Calculated properties

optB88-vdW//r²SCAN+rVV10 run on clean Cu(111), reaction HfCl4 → HfCl3* + Cl* at a full inhibitor layer of ethanethiol (bound by EtSH → C2H5S* + ½ H2; 6.1 per nm²), simulation cell cross-section 1.48 nm² (remark: not checked against measurements; a product has no bond to the surface, and might desorb; includes a rearrangement of the surface; the inhibitors move aside, over an unknown barrier) finished: reaction energy (from the separated reactants to the adsorbed products) = -0.10 eV